Within r2SCAN, cubic boron nitride (remark: doubtful: it includes the strain energy of another functional's geometry) is found to have a relative total energy (P63/mmc phase taken as zero) of 55.10 meV atom⁻¹.
Within r2SCAN, γ-indium monoselenide (remark: doubtful: it includes the strain energy of another functional's geometry) is found to have a relative total energy (P63/mmc phase taken as zero) of 1.20 meV atom⁻¹.
BaGeO3 (P63mc) was studied in PBEsol, where its relative total energy (P63/mmc phase taken as zero) equals -3.45 meV atom⁻¹ and its directionally averaged hole effective mass (harmonic mean) equals 2.123 m_e.
iron arsenide (Fm-3m, No. 225) was studied in AM05 (remark: not the ground state; doubtful: it includes the strain energy of another functional's geometry), where its relative total energy (P63/mmc phase taken as zero) equals 417.4 meV atom⁻¹.
Within LDA (VWN), hcp silver (started as hcp) (remark: doubtful: it includes the strain energy of another functional's geometry) is found to have a relative total energy (P63/mmc phase taken as zero) of 1.97 meV atom⁻¹.
Within LDA, copper(II) selenide (F-43m, No. 216) (remark: doubtful: it includes the strain energy of another functional's geometry) is found to have a relative total energy (P63/mmc phase taken as zero) of -14.54 meV atom⁻¹.
niobium nitride (P63mc, No. 186) was studied in SevenNet-l3i5 (machine-learned potential), where its relative total energy (P63/mmc phase taken as zero) equals 337.8 meV atom⁻¹.
Within optB88-vdW, SrMg2 (Cmcm, No. 63) (remark: doubtful: it includes the strain energy of another functional's geometry) is found to have a relative total energy (P63/mmc phase taken as zero) of 77.92 meV atom⁻¹.
Within r2SCAN, sodium disulfide (Fm-3m, No. 225) (remark: doubtful: it includes the strain energy of another functional's geometry) is found to have a relative total energy (P63/mmc phase taken as zero) of 602.2 meV atom⁻¹.
barium hydride (Fm-3m, No. 225) was studied in TPSS (remark: doubtful: it includes the strain energy of another functional's geometry), where its relative total energy (P63/mmc phase taken as zero) equals 22.37 meV atom⁻¹.
γ-potassium carbonate was studied in rSCAN (remark: doubtful: it includes the strain energy of another functional's geometry), where its relative total energy (P63/mmc phase taken as zero) equals -14.76 meV atom⁻¹.
BC8 germanium was studied in MACE-MPA-0 (machine-learned potential), where its relative total energy (P63/mmc phase taken as zero) equals 120.1 meV atom⁻¹.
rock-salt germanium carbide (Fm-3m, No. 225) was studied in PET-OMat-S (machine-learned potential) (remark: doubtful: it includes the strain energy of another functional's geometry), where its relative total energy (P63/mmc phase taken as zero) equals 382.2 meV atom⁻¹.
6H-SiC (P63mc) was studied in GFN1-xTB (tight binding), where its relative total energy (P63/mmc phase taken as zero) equals -415.4 meV atom⁻¹.
anatase-type tin dioxide was studied in PBEsol, where its relative total energy (P63/mmc phase taken as zero) equals -457.2 meV atom⁻¹.
Within PET-MAD-S 1.6 (machine-learned potential), hafnium nitride (P63/mmc, No. 194) (started as NiAs type) is found to have a relative total energy (P63/mmc phase taken as zero) of 352.5 meV atom⁻¹.
Within LDA, indium monosulfide (P-6m2, No. 187) (remark: doubtful: it includes the strain energy of another functional's geometry) is found to have a relative total energy (P63/mmc phase taken as zero) of -2.30 meV atom⁻¹.
carbon (R-3m, No. 166) (started as R-3m (form 1)) was studied in LDA (VWN) (remark: doubtful: it includes the strain energy of another functional's geometry), where its relative total energy (P63/mmc phase taken as zero) equals 3.48 meV atom⁻¹.
copper (Cmcm, No. 63) was studied in EAM (force field), where its relative total energy (P63/mmc phase taken as zero) equals 134.4 meV atom⁻¹.
Within PBEsol, rock-salt magnesium oxide is found to have a relative total energy (P63/mmc phase taken as zero) of -67.31 meV atom⁻¹.
wurtzite aluminum arsenide (P63mc, No. 186) was studied in MS2, where its relative total energy (P63/mmc phase taken as zero) equals -283.0 meV atom⁻¹.
cubic BaTiO3 (Pm-3m) was studied in rigid-ion Morse (force field), where its relative total energy (P63/mmc phase taken as zero) equals -29.95 meV atom⁻¹.
Within PBE, tetragonal SrTiO3 (I4/mcm) is found to have a relative total energy (P63/mmc phase taken as zero) of -38.41 meV atom⁻¹.
Within rVV10, fluorite silica is found to have a relative total energy (P63/mmc phase taken as zero) of 1200 meV atom⁻¹.
iron(II) sulfide (P63mc, No. 186) was studied in r2SCAN (remark: doubtful: it includes the strain energy of another functional's geometry), where its relative total energy (P63/mmc phase taken as zero) equals 46.42 meV atom⁻¹.
titanium monoantimonide (P63/mmc, No. 194) (started as wurtzite) was studied in LDA (remark: doubtful: it includes the strain energy of another functional's geometry), where its relative total energy (P63/mmc phase taken as zero) equals 423.4 meV atom⁻¹.
antifluorite sodium telluride was studied in SevenNet-l3i5 (machine-learned potential), where its relative total energy (P63/mmc phase taken as zero) equals -67.98 meV atom⁻¹.
palladium antimonide (Fm-3m, No. 225) was studied in WC (remark: doubtful: it includes the strain energy of another functional's geometry), where its relative total energy (P63/mmc phase taken as zero) equals 203.5 meV atom⁻¹.